Task: estimate the HSE06 result for the (001) surface plane of orthorhombic TlO₄Cl (Pnma) (7.5 Å film).
Answer: surface formation energy 0.07 J m⁻²

Q: What does PET-OMat-S (machine-learned potential) give for the Rh-Pt-Ni-Ga compound RhPtNiGa (F4̄3m)?
A: The lowest zone-center optical phonon frequency (negative if imaginary) is 123.9 cm-1.